First-principles data

[r2SCAN+rVV10//rev-vdW-DF2] CH3NH2* → CH2NH2* + H* on the Al-terminated Ni2Al3(10-11) surface (remark: the same calculation in rev-vdW-DF2 missed its lab check): barrier height from the adsorbed reactant to the transition state = 1.40 eV, transition-state energy referenced to the vapour-phase reactant = -0.02 eV
[optB88-vdW//rev-vdW-DF2] reaction Al(N(CH3)2)(C2H5)* → Al(N(CH3)2)* + C2H5* on Al-terminated D023-ZrAl3(110) (remark: the same calculation in rev-vdW-DF2 missed its lab check): barrier height from the adsorbed reactant to the transition state = 0.78 eV
[r2SCAN on r2SCAN+rVV10 geometries] clean 4H-SiC(11-20) surface, Cl atom (in BCl2; bonded to B) of reacted BCl3 (split into BCl2 (on C and Si) and Cl (on Si)), 0.93 nm⁻² coverage (remark: other products may be lower): Bader atomic charge q(Cl) in the electronic ground state = -0.68 e
[HSE06 ΔSCF on r2SCAN+rVV10 geometries] fluorinated monoclinic HfO2(001), with 7.6 bridging F per nm², surface O atom (bonded to 2 Hf, and to Si of the adsorbate; 0.1 Å below the adsorbate-free surface's top heavy atom) beside reacted SiF4 (split into F3Si (on Hf and O) and F (on Hf)), coverage 0.95 per nm² (remark: its lab check passed, but had no case like this; one of several forms of this termination; the surface is metastable, as it has a lower form; other products may be lower): O 1s BE (vs. E_vac of the adsorbate-free surface, one-point calibration to experiment) = 538.19 eV, XPS chemical shift of O 1s from the substrate component = 1.71 eV